We ran PET-MAD-S 1.6 (machine-learned potential) on Si at the As position in Th3P4-type Pa3As4 (1 in 16) and found that its substitution energy is 1.46 eV.

We ran HSEsol on AgKSe (P4/nmm, tetragonal) and found that its computed band gap is 1.27 eV.

We ran DFT (PBEsol) on Ir at the Nb position in fergusonite NbGdO4 (1 in 4) and found that its largest spin moment on one atom is 6.883 μB.

When CuSrGe (11-20) (P-6m2, hexagonal) (12.5 Å film) is calculated with r²SCAN+D3(BJ)+SOC (remark: doubtful), the density of states within about 0.2 eV of the Fermi level is 0.496 states/eV per atom.

When TiNb2N3 (P-6m2) is calculated with DFT (PBEsol), the density of states within about 0.4 eV of the Fermi level is 0.438 states/eV per atom.

When RaLi2GeSe4 (I-42m, tetragonal) is calculated with MS0 (remark: doubtful: it includes the strain energy of another functional's geometry), the formation energy is -1.24 eV per atom.

When Si at the Ga position in Ga2Ru3Mg3B (P31m, trigonal) (1 in 6) is calculated with DFT (PBEsol), the substitution energy is -0.40 eV.

We ran MACE-MPA-0 (machine-learned potential) on a neutral Bi vacancy (site 3 of 4) in SrLa2Bi9 (P4/mmm) (24-atom cell, from the pure elements) and found that its formation energy is 0.55 eV.